Simulation summary

With DFT (PBEsol), we obtain for In₂Ga₂NAs₃ (Pmm2) a density of states within about 0.4 eV of the Fermi level of 0.074 states/eV per atom.
With DFT (PBEsol), we obtain for CuInHfO₄ (Pmc2₁) a density of states within about 0.4 eV of the Fermi level of 0.192 states/eV per atom.
Calculations on the point defect Zr_{Al}⁰ (next to 5 Al, 8 Cu and 1 Zr) in ZrCu₇Al₅ (Cm) (26-atom cell) with DFT-LDA yield a density of states within about 0.4 eV of the Fermi level of 0.349 states/eV per atom.
Calculations on Rh (Fm3̄m) with HSEsol yield a density of states within about 0.4 eV of the Fermi level of 0.929 states/eV per atom.